Crystal  System  Method  Remark  Outward kinetic energy left to the MoCl once it has escaped (estimated after a recoil of 8.232 eV) [eV]  Outward kinetic energy left to the MoCl once it has escaped (estimated after a recoil of 10.89 eV) [eV]
initially bare Mo(100), then modified (added Cl: 1.3 per nm²)  recoil ejection of MoCl from the surface, kick along the outward normal to the group MoCl as a whole with ligands that it shared with its neighbours, which has 9 Mo-Mo and 1 Cl-Mo bonds to the surface and whose Mo lies 2.11 Å below the highest atom, 0.79 nm² cell at 0 K  r2SCAN molecular dynamics  not checked against measurements  0.32  3.05